Task: estimate the HISS result for C on O's site next to a vacancy of O in monoclinic HfO2 [P21/c] (on the O site with 4 Hf neighbours at a mean 2.20 Å and the O site with 3 Hf neighbours at a mean 2.08 Å, net spin 1 μB at charge -1 and 0 μB at charge -2, in a metastable form at charge -2) (remark: such values missed their lab check).
Answer: vertical photoionization energy for electron emission from charge state -2 1.97 eV

Task: estimate the HISS result for the F(O)-v(In) associate in c-diindium trioxide (at the In site with 6 O neighbors (average distance 2.19 Å), spin moment 1 μB in the -1 charge state and 0 μB in the -2 charge state) (remark: one charge is never the lowest (negative U); such values missed their lab check).
Answer: vertical photoionization energy for electron emission from charge state -2 2.65 eV

Task: estimate the r2SCAN result for the Ag(i) defect in alpha-aluminum(III) oxide [R-3c, #167] (net spin moment: 0 μB for charge +1, 1 μB for charge 0) (remark: the same atoms are lower as another defect; one charge is never the lowest (negative U); such energies were too low in their lab check).
Answer: vertical photoionization energy for electron emission from charge state 0 2.57 eV and vertical emission energy for radiative hole capture at charge state 0 4.58 eV

Q: What does r2SCAN give for Co on Ga's site in beta-Ga2O3 [C2/m] (on the Ga site with 6 O neighbours at a mean 2.00 Å, net spin 1 μB at charge +1 and 0 μB at charge 0) (remark: the spin is unsure; a lower electronic state was found; the host also self-traps holes; such energies were too low in their lab check)?
A: The E_abs for hole photoemission to the valence band from q = +1 (vertical) is 1.28 eV.

Q: What does r2SCAN give for C on Si's site next to Ge on Si's site in alpha-quartz SiO2 [P3221] (net spin 0 μB at charge 0 and 1 μB at charge -1) (remark: one charge is never the lowest (negative U); such energies were too low in their lab check)?
A: The vertical photoionization energy for electron emission from charge state -1 is 3.46 eV and the vertical emission energy for radiative hole capture at charge state -1 is 3.15 eV.

Task: estimate the HISS result for the Bi(Si)-Cl(i) associate in diamond cubic elemental silicon [Fd-3m, #227] (net spin moment: 0 μB for charge +2, 1 μB for charge +1) (remark: one charge is never the lowest (negative U); the pair isn't bound at some charges; such values missed their lab check).
Answer: vertical photoionization energy for electron emission from charge state +1 0.84 eV and vertical emission energy for radiative hole capture at charge state +1 0.58 eV

Q: What does DD-r2SCAN give for the As(Ge)-C(Ge) associate in diamond-cubic germanium (net spin moment: 1 μB for charge 0, 0 μB for charge -1) (remark: the pair isn't bound at some charges; such values missed their lab check)?
A: The vertical photoionization energy for electron emission from charge state -1 is 0.26 eV, the vertical emission energy for radiative hole capture at charge state -1 is 0.44 eV and the E_abs for hole photoemission to the valence band from q = 0 (vertical) is 0.68 eV.

Task: estimate the r2SCAN result for a rhenium dopant on a tin site in rutile SnO2 (net spin 2 μB at charge +1 and 3 μB at charge 0) (remark: one charge would lose its carrier to a band; such energies were too low in their lab check).
Answer: vertical photoionization energy for electron emission from charge state 0 0.72 eV and vertical emission energy for radiative hole capture at charge state 0 1.06 eV

Q: What does DD-r2SCAN give for the Ti(Zr) defect in baddeleyite (zirconium(IV) oxide) (net spin moment: 1 μB for charge -1, 2 μB for charge -2) (remark: such values missed their lab check)?
A: The vertical photoionization energy for electron emission from charge state -2 is 1.48 eV.

Task: estimate the r2SCAN result for the B(C)-H(i) associate in cubic diamond (carbon) (net spin moment: 1 μB for charge -1, 0 μB for charge -2) (remark: the pair isn't bound at some charges; one charge would lose its carrier to a band; such energies were too low in their lab check).
Answer: vertical photoionization energy for electron emission from charge state -2 0.07 eV and vertical emission energy for radiative hole capture at charge state -2 4.29 eV

Q: What does DD-r2SCAN give for C on Si's site in beta-Si3N4 [P63/m] (net spin 1 μB at charge -3 and 0 μB at charge -4) (remark: one charge is never the lowest (negative U); it has rearranged away from the named sites; the same atoms are lower as another defect; an unsure charge correction; such values missed their lab check)?
A: The vertical photoionization energy for electron emission from charge state -4 is 3.27 eV and the vertical emission energy for radiative hole capture at charge state -4 is 3.68 eV.

Task: estimate the HISS result for the Ga(Al)-v(N) associate in wurtzite aluminium nitride (overall spin moment 0 μB when the defect charge is -1, 1 μB when it is -2, metastable arrangement when it is -1) (remark: a lower electronic state was found; such values missed their lab check).
Answer: vertical photoionization energy for electron emission from charge state -2 1.76 eV and vertical emission energy for radiative hole capture at charge state -2 4.85 eV

Task: estimate the r2SCAN result for Al on Zn's site next to interstitial O in InGaZnO4 [P2/m] (with its cations ordered, net spin 1 μB at charge 0 and 0 μB at charge -1) (remark: one charge is never the lowest (negative U); such energies were too low in their lab check).
Answer: vertical photoionization energy for electron emission from charge state -1 1.73 eV and vertical emission energy for radiative hole capture at charge state -1 0.06 eV

Task: estimate the DD-r2SCAN result for the Al(Zr)-H(i) associate in ordered Hf0.5Zr0.5O2 [Pc, #7] (net spin moment: 1 μB for charge +1, 0 μB for charge 0) (remark: the same atoms are lower as another defect; the host also self-traps holes; such values missed their lab check).
Answer: E_abs for hole photoemission to the valence band from q = +1 (vertical) 2.37 eV

Task: estimate the DD-r2SCAN result for the Ga(Mg) defect in magnesium monoxide [Fm-3m, #225] (net spin moment: 0 μB for charge +1, 1 μB for charge 0) (remark: one charge is never the lowest (negative U); such values missed their lab check).
Answer: vertical photoionization energy for electron emission from charge state 0 3.34 eV and vertical emission energy for radiative hole capture at charge state 0 5.28 eV